{"formula": "2H-zinc(II) sulfide", "case": "+1.2% shear strain between [11-20] and [1-100]", "xc": "PBE0@PBE", "calculated E_gap [eV]": 3.93, "lab value": "unstrained ZnS (2H, P63mc): band gap 3.91 eV (2 K, gap at Gamma)"}
{"formula": "W2Mo", "sg": "#164", "xc": "EAM (force field)", "remark": "without LO-TO splitting", "highest Γ-point phonon frequency [cm^-1]": 244}
{"formula": "ordered SrHf0.5Zr0.5O3", "sg": "#83", "xc": "DFT (LDA)", "remark": "doubtful: it includes the strain energy of another functional's geometry", "E_f [eV atom⁻¹]": -3.67}
{"formula": "Sr2Pb2ZrSnTi2O12", "sg": "#107", "case": "-3% biaxial strain in the (110) plane", "xc": "DFT-PBEsol", "remark": "doubtful", "harmonic mean of the directional hole effective masses [m_e]": 1.439}
{"formula": "Mg2ZnO3", "sg": "P-6m2", "case": "+1.2% uniaxial strain along [1-100]", "xc": "HSE06@PBE", "calculated E_gap [eV]": 3.52}
{"formula": "YScIn2N4", "sg": "#10", "xc": "DFT (LDA)", "theoretical density [g/cm3]": 7.047, "average nearest-neighbor distance [Å]": 2.287, "a [Å]": 5.552, "lattice parameter b [Å]": 3.309, "lattice constant c [Å]": 5.728, "conventional unit cell angle β [°]": 110.1}
{"formula": "ordered GaSe0.5S0.5", "sg": "#31", "xc": "DFT-PBE", "electron band mass [m_e]": 0.33}
{"formula": "EuNi3Ga2", "sg": "#191", "xc": "PBE+U", "a [Å]": 9.215, "lattice constant c [Å]": 3.868}
{"formula": "InB3N3As", "sg": "#25", "xc": "r2SCAN+D3(BJ)", "E_f [eV atom⁻¹]": 0.00}
{"formula": "ordered BiIn0.5Ga0.5O3", "sg": "#187", "xc": "SCAN", "electron band mass [m_e]": 0.39}
{"formula": "Zr2NbN3", "sg": "#164", "xc": "AM05", "D(E) averaged from about 0.2 eV below to about 0.2 eV above EF [states/eV per atom]": 0.364}
{"formula": "CuNi3", "sg": "Pm-3m", "xc": "SevenNet-0 (machine-learned potential)", "polycrystalline longitudinal sound velocity [km/s]": 5.426, "isotropic aggregate VS [km/s]": 2.638, "θD from the mean sound velocity [K]": 396.9}
{"formula": "YCoC2", "sg": "#38", "xc": "RPBE", "D(E) averaged from about 0.2 eV below to about 0.2 eV above EF [states/eV per atom]": 0.398, "Fermi-surface average of vF [10⁵ m/s]": 2.304}
{"formula": "FePtNi2", "sg": "#25", "xc": "EAM (force field)", "remark": "without LO-TO splitting", "highest Γ-point phonon frequency [cm^-1]": 290}
{"formula": "MgCdZnS3", "sg": "P3m1", "xc": "PET-OMAD-S+D3(BJ) (machine-learned potential)", "remark": "without LO-TO splitting", "highest Γ-point phonon frequency [cm^-1]": 418}
{"formula": "Sn2GeSi", "sg": "P-4m2", "xc": "DFT-r2SCAN", "lowest q = 0 optical phonon frequency ν_opt (minus sign if imaginary) [cm^-1]": 62.02}
{"formula": "Hf3Si3N8", "sg": "R3", "xc": "DFT-PBE", "theoretical density [g/cm3]": 7.275, "average nearest-neighbor distance [Å]": 1.816, "a [Å]": 9.265, "lattice constant c [Å]": 6.740, "mean Hf-site bond distance (CN = 4) [Å]": 2.100}
{"formula": "Ga3AsSb2", "sg": "#119", "case": "on the lattice of In3AsSb2", "xc": "DFT (LDA)", "average nearest-neighbor distance [Å]": 2.720, "mean Ga-site bond distance (CN = 4) [Å]": 2.738}
{"formula": "CrMnP2S6", "sg": "#5", "case": "+1% biaxial strain in the (001) plane", "xc": "vdW-DF", "magnetic moment [μ_B/atom]": 0.81}
{"formula": "LuNbO2Se2", "sg": "#115", "case": "at 4 GPa", "xc": "DFT (LDA)", "a [Å]": 3.454, "lattice constant c [Å]": 8.736, "theoretical density [g/cm3]": 7.293, "average nearest-neighbor distance [Å]": 2.230, "shortest bond length from Se to its first coordination sphere [Å]": 2.410, "longest Se–neighbour distance in the first coordination sphere [Å]": 2.410}
{"formula": "Li8ZrO6", "sg": "#148", "case": "at 9 GPa", "xc": "MACE-MPA-0 (machine-learned potential)", "volume [Å3/atom]": 8.6}
{"formula": "KTaO3 (potassium tantalum oxide)", "sg": "#221", "xc": "DFT-PBE", "electron band mass [m_e]": 0.40, "lab value": "electron mass 0.5 m_e (density-of-states, degenerate n-type, Schottky barrier tunnelling)"}
{"formula": "Mg6ZnO7", "sg": "R-3m", "case": "-2.25% biaxial strain in the (10-10) plane", "xc": "DFT-PBE", "calculated Eg (direct) [eV]": 3.695}
{"formula": "Pb2Cd3S4Se", "sg": "#44", "xc": "rev-vdW-DF2", "harmonic mean of the directional hole effective masses [m_e]": 0.873}